{"compound": "rucklidgeite (Bi2PbTe4)", "space_group": "R-3m", "system": "2D sheet, 2 layers", "method": "optB86b-vdW", "average electron effective mass [m_e]": 0.09}
{"compound": "hafnium tin zirconium sulfide (Hf3SnZr4S16)", "space_group": "C2/m", "method": "PBE+D3(BJ)", "remark": "doubtful", "average electron effective mass [m_e]": 0.51}
{"compound": "MoWS2Te2", "space_group": "Cm", "system": "2D sheet, 2 layers", "method": "LDA", "average electron effective mass [m_e]": 0.45}
{"compound": "scandium indium aluminum nitride (Sc4InAl3N8)", "space_group": "P2/m", "method": "PBEsol", "average electron effective mass [m_e]": 0.25}
{"compound": "TiZrHfGeO8", "space_group": "I-4", "method": "LDA", "average electron effective mass [m_e]": 2.09}
{"compound": "HfPtS2Se2", "space_group": "Pm", "system": "sheet, 1 layer", "method": "GLLB-SC", "average electron effective mass [m_e]": 0.40}
{"compound": "Zn2Li2SbP", "space_group": "P-4m2", "method": "PBEsol+D3(BJ)", "remark": "doubtful: the gap is so narrow that the bands may be inverted", "average electron effective mass [m_e]": 0.11}
{"compound": "hafnium zirconium sulfide (HfZrS4)", "space_group": "C2/m", "system": "2D sheet, 2 layers", "method": "PBE+D3(BJ)", "remark": "doubtful", "average electron effective mass [m_e]": 0.49}
{"compound": "GeAsSe", "space_group": "Pnna", "system": "2D sheet, 3 layers", "method": "PBE+D3(BJ)", "average electron effective mass [m_e]": 0.48}
{"compound": "scandium indium yttrium nitride (ScIn5Y2N8)", "space_group": "Pm", "method": "r2SCAN", "average electron effective mass [m_e]": 0.15}
{"compound": "Na3MnCPO7", "space_group": "P21/m", "method": "optB86b-vdW", "average electron effective mass [m_e]": 0.54}
{"compound": "Cd4SnSiO8", "space_group": "C2/m", "method": "PBEsol", "average electron effective mass [m_e]": 0.18}
{"compound": "scandium aluminum oxide (Sc3AlO6)", "space_group": "R3", "method": "PBEsol", "average electron effective mass [m_e]": 2.32}
{"compound": "InGaSe2", "space_group": "Cm", "system": "sheet, 2 layers", "method": "PBE+D3(BJ)", "average electron effective mass [m_e]": 0.15}
{"compound": "Ge2Sn3SiN8", "space_group": "C2", "method": "LDA", "average electron effective mass [m_e]": 0.21}
{"compound": "Al2In2HgCdO8", "space_group": "Pm", "method": "PBE", "average electron effective mass [m_e]": 0.18}
{"compound": "TiZrSrBaO6", "space_group": "F-43m", "method": "r2SCAN", "average electron effective mass [m_e]": 0.63}
{"compound": "In2TeSe", "space_group": "P63mc", "system": "sheet, 1 layer", "method": "LDA", "average electron effective mass [m_e]": 0.16}
{"compound": "Zr2Si2SO7", "space_group": "Cm", "method": "LDA", "average electron effective mass [m_e]": 1.65}
{"compound": "Na3AsS2Se2", "space_group": "P2_1", "method": "revTPSS", "average electron effective mass [m_e]": 0.50}
{"compound": "HfSi2GeO8", "space_group": "P-1", "method": "PBE", "average electron effective mass [m_e]": 0.47}
{"compound": "indium aluminum gallium nitride (In3AlGa2N6)", "space_group": "Cm", "method": "PBE", "average electron effective mass [m_e]": 0.11}
{"compound": "lead mercury telluride (PbHgTe2)", "space_group": "R3m", "method": "optB86b-vdW", "average electron effective mass [m_e]": 0.27}
{"compound": "GaAl2P2As", "space_group": "Imm2", "method": "SCAN", "remark": "doubtful", "average electron effective mass [m_e]": 0.34}
{"compound": "gallium aluminum phosphide (GaAlP2)", "space_group": "P3m1", "method": "PBE", "remark": "doubtful", "average electron effective mass [m_e]": 0.29}
{"compound": "Bi2Sb4Se3Te6", "space_group": "C2/m", "system": "2D sheet, 2 layers", "method": "PBEsol+D3(BJ)", "average electron effective mass [m_e]": 0.09}
{"compound": "magnesium tungsten molybdenum oxide (Mg2WMoO8)", "space_group": "C2", "method": "PBE", "remark": "doubtful", "average electron effective mass [m_e]": 5.77}
{"compound": "SnSi3C4", "space_group": "P-43m", "method": "LAK", "average electron effective mass [m_e]": 0.46}
{"compound": "β-gallium selenide", "method": "r2SCAN+D3(BJ)", "remark": "doubtful", "average electron effective mass [m_e]": 0.14, "experiment": "electron mass 0.5 m_e (hexagonal, in the basal plane)"}
{"compound": "GaIn3Se2S2", "space_group": "Pm", "method": "PBE+D3(BJ)", "average electron effective mass [m_e]": 0.12}
{"compound": "Li4C2PN3", "space_group": "Amm2", "method": "LDA", "average electron effective mass [m_e]": 0.68}
{"compound": "MgGeSi2O6", "space_group": "R3", "system": "2D sheet, 2 layers", "method": "rev-vdW-DF2", "remark": "doubtful", "average electron effective mass [m_e]": 1.20}